Compound	Symmetry	System	Theory	Result
ScMgSi₂	P4/mmm	on the lattice of MgScGe2	AM05	softest optical mode frequency at q = 0 (negative if unstable) 122.8 cm^-1
AuTa	Cmme	at 10 GPa	DFT (r2SCAN)	cell volume per atom 16.8 Å³ per atom